Calculated properties

crystal & method & remark & E_th (thermochemical, 0 K) [eV] \\
\hline
reaction SiF3O(g) + e⁻ → SiOF2⁺(g) + F(g) + 2e⁻ & B2GP-PLYP-D3(BJ)//ωB97X-D3(BJ) & not checked against measurements & 15.76 \\
the gas-phase dissociative ionization e⁻ + FeO → Fe⁺ + O + 2 e⁻ & CCSD(T)//ωB97X-D3(BJ) & not checked against measurements; a large triples correction; a ground state's spin is unsure & 11.94 \\
formation of the SCl⁺/F⁻ ion pair in electron collisions with free SFCl molecules & PBE0-D3(BJ)//ωB97X-D3(BJ) & not checked against measurements & 9.74 \\
gas-phase dissociative electron attachment e⁻ + GaMe3(OMe2) → GaMe2(OMe2)⁻ (as loosely held pieces) + CH3 & PBE0-D3(BJ)//ωB97X-D3(BJ) & not checked against measurements & 2.50 \\